{"formula": "monoclinic PbTe3", "sg": "P21/m", "xc": "HSE", "calculated smallest valence-to-conduction band separation at the same k-point [eV]": 0.62}
{"formula": "monoclinic In4SnO8", "sg": "C2/m", "xc": "HSE", "calculated energy band gap [eV]": 2.74}
{"formula": "Ru", "sg": "Fm-3m", "xc": "r²SCAN", "shear modulus [GPa]": 197, "modulus of elasticity [GPa]": 494, "experiment": "Ru (P63/mmc): shear modulus 172 GPa, Young's modulus 422 GPa (annealed)"}
{"formula": "monoclinic Bi5S7", "sg": "C2/m", "xc": "r2SCAN+rVV10", "mass density [g/cm³]": 6.84, "energy above the lowest-energy combination of other phases [meV/atom]": 69, "atomization energy per atom [eV atom⁻¹]": 3.23, "N(E_F) [per eV per atom]": 0.31}
{"formula": "tetragonal Cd3BeTe4", "sg": "I-42m", "xc": "HSE", "calculated smallest valence-to-conduction band separation at the same k-point [eV]": 2.00}
{"formula": "tetragonal HgBeTe2(103)", "sg": "I-42d", "xc": "r²SCAN", "E_surf [J m⁻²]": 0.37}
{"formula": "tetragonal UZrIr6", "sg": "P4/mmm", "xc": "r²SCAN", "shear modulus [GPa]": 163, "modulus of elasticity [GPa]": 412}
{"formula": "orthorhombic Sr2Sn", "sg": "Pnma", "xc": "r2SCAN's bands fitted to HSE06's (with spin-orbit coupling)", "HSE06+SOC band gap of the bands used [eV]": 0.57}